YNi2PaO6 (P2_1/c) was studied in r²SCAN+U, where its avg. Bader charge (Y) equals 2.27 e, its avg. Bader charge (Ni) equals 1.28 e, its avg. Bader charge (Pa) equals 2.95 e and its avg. Bader charge (O) equals -1.30 e.

HfTa2Ga4 (I4/mmm) was studied in DFT (r2SCAN), where its avg. Bader charge (Hf) equals 1.48 e, its avg. Bader charge (Ta) equals 0.62 e and its avg. Bader charge (Ga) equals -0.68 e.

Within DFT (r2SCAN), Nb2PtGa (Pmmm) is found to have an avg. Bader charge (Nb) of 0.87 e, an avg. Bader charge (Pt) of -1.39 e and an avg. Bader charge (Ga) of -0.35 e.

Within DFT (r2SCAN), Sr6PdAu3 (P2_1/m) is found to have an avg. Bader charge (Sr) of 1.19 e, an avg. Bader charge (Pd) of -1.79 e and an avg. Bader charge (Au) of -1.79 e.

Within DFT (r2SCAN), TiTaIn2 (P4/mmm) is found to have an avg. Bader charge (Ti) of 0.82 e, an avg. Bader charge (Ta) of 0.35 e and an avg. Bader charge (In) of -0.58 e.

K2Hg3IrO6 (C2/m) was studied in DFT (r2SCAN), where its avg. Bader charge (K) equals 0.84 e, its avg. Bader charge (Hg) equals 0.78 e, its avg. Bader charge (Ir) equals 1.94 e and its avg. Bader charge (O) equals -0.99 e.

HfV2Ru5B2 (P4/mbm) was studied in DFT (r2SCAN), where its avg. Bader charge (Hf) equals 1.46 e, its avg. Bader charge (V) equals 1.22 e, its avg. Bader charge (Ru) equals -0.71 e and its avg. Bader charge (B) equals -0.17 e.

Ti3Zn4 (P6_3/m) was studied in DFT (r2SCAN), where its avg. Bader charge (Ti) equals 0.90 e and its avg. Bader charge (Zn) equals -0.67 e.

Sr2NpPuN4 (P2/m) was studied in DFT (r2SCAN), where its avg. Bader charge (Sr) equals 1.42 e, its avg. Bader charge (Np) equals 2.08 e, its avg. Bader charge (Pu) equals 1.97 e and its avg. Bader charge (N) equals -1.72 e.

Sr2Zn4GaSn3 (P-4m2) was studied in DFT (r2SCAN), where its avg. Bader charge (Sr) equals 1.39 e, its avg. Bader charge (Zn) equals -0.13 e, its avg. Bader charge (Ga) equals -0.33 e and its avg. Bader charge (Sn) equals -0.64 e.

Within DFT (r2SCAN), Sc4Mg3Sn (R-3m) is found to have an avg. Bader charge (Sc) of 1.04 e, an avg. Bader charge (Mg) of -0.44 e and an avg. Bader charge (Sn) of -2.84 e.

Cu2InAlSe4 (I-42m) was studied in DFT (r2SCAN), where its avg. Bader charge (Cu) equals 0.41 e, its avg. Bader charge (In) equals 1.13 e, its avg. Bader charge (Al) equals 2.19 e and its avg. Bader charge (Se) equals -1.04 e.

Within r²SCAN+rVV10, Ba8Pt3As (R-3m) is found to have an avg. Bader charge (Ba) of 0.90 e, an avg. Bader charge (Pt) of -1.75 e and an avg. Bader charge (As) of -1.85 e.

Within r²SCAN+rVV10, NaTlBaCl6 (P312) is found to have an avg. Bader charge (Na) of 0.88 e, an avg. Bader charge (Tl) of 1.43 e, an avg. Bader charge (Ba) of 1.65 e and an avg. Bader charge (Cl) of -0.66 e.

Within DFT (r2SCAN), FeAu4 (I4/mmm) is found to have an avg. Bader charge (Fe) of 0.79 e and an avg. Bader charge (Au) of -0.20 e.

TaRhPd (Cmcm) was studied in DFT (r2SCAN), where its avg. Bader charge (Ta) equals 1.51 e, its avg. Bader charge (Rh) equals -0.98 e and its avg. Bader charge (Pd) equals -0.53 e.

Rb3Na2CuF9 (P-3m1) was studied in DFT (r2SCAN), where its avg. Bader charge (Rb) equals 0.91 e, its avg. Bader charge (Na) equals 0.90 e, its avg. Bader charge (Cu) equals 1.77 e and its avg. Bader charge (F) equals -0.70 e.

Rh8Ir (I4/mmm) was studied in DFT (r2SCAN), where its avg. Bader charge (Rh) equals 0.02 e and its avg. Bader charge (Ir) equals -0.13 e.

gallium sesquisulfide (Cmc2_1) was studied in r²SCAN+rVV10, where its avg. Bader charge (Ga) equals 1.35 e and its avg. Bader charge (S) equals -0.90 e.

Na5AgI6 (C2/m) was studied in r²SCAN+rVV10, where its avg. Bader charge (Na) equals 0.86 e, its avg. Bader charge (Ag) equals 0.43 e and its avg. Bader charge (I) equals -0.79 e.

Within DFT (r2SCAN), La14YZr (P4/mmm) is found to have an avg. Bader charge (La) of 0.05 e, an avg. Bader charge (Y) of 0.23 e and an avg. Bader charge (Zr) of -0.93 e.

Within DFT (r2SCAN), hcp Pd (P63/mmc) is found to have an avg. Bader charge (Pd) of 0.00 e.

Within DFT (r2SCAN), Ag5GaAl (Cmcm) is found to have an avg. Bader charge (Ag) of -0.31 e, an avg. Bader charge (Ga) of 0.31 e and an avg. Bader charge (Al) of 1.22 e.

Hf4NS5 (C2/m) was studied in DFT (r2SCAN), where its avg. Bader charge (Hf) equals 2.01 e, its avg. Bader charge (N) equals -2.06 e and its avg. Bader charge (S) equals -1.20 e.

Within DFT (r2SCAN), SrBO2(OH) (P2_1/c) is found to have an avg. Bader charge (Sr) of 1.67 e, an avg. Bader charge (H) of 0.64 e, an avg. Bader charge (B) of 2.40 e and an avg. Bader charge (O) of -1.57 e.

Sc3SnO (P4/mbm) was studied in DFT (r2SCAN), where its avg. Bader charge (Sc) equals 1.35 e, its avg. Bader charge (Sn) equals -2.47 e and its avg. Bader charge (O) equals -1.57 e.

Within r²SCAN+rVV10, NbTeS4 (P-1) is found to have an avg. Bader charge (Nb) of 1.71 e, an avg. Bader charge (Te) of 0.58 e and an avg. Bader charge (S) of -0.57 e.

Within DFT (r2SCAN), NaSr3RhO6 (R-3c) is found to have an avg. Bader charge (Na) of 0.86 e, an avg. Bader charge (Sr) of 1.59 e, an avg. Bader charge (Rh) of 1.72 e and an avg. Bader charge (O) of -1.23 e.

Within DFT (r2SCAN), CaGdPt2 (P4/mmm) is found to have an avg. Bader charge (Ca) of 1.38 e, an avg. Bader charge (Gd) of 1.60 e and an avg. Bader charge (Pt) of -1.49 e.

NbRuRhGa (F-43m) was studied in DFT (r2SCAN), where its avg. Bader charge (Nb) equals 1.36 e, its avg. Bader charge (Ru) equals -0.83 e, its avg. Bader charge (Rh) equals -0.86 e and its avg. Bader charge (Ga) equals 0.33 e.

Within DFT (r2SCAN), Hf2Co3Ni4 (Fmmm) is found to have an avg. Bader charge (Hf) of 1.65 e, an avg. Bader charge (Co) of -0.36 e and an avg. Bader charge (Ni) of -0.56 e.

Ti2SbP (P6_3/mmc) was studied in DFT (r2SCAN), where its avg. Bader charge (Ti) equals 1.40 e, its avg. Bader charge (Sb) equals -1.06 e and its avg. Bader charge (P) equals -1.75 e.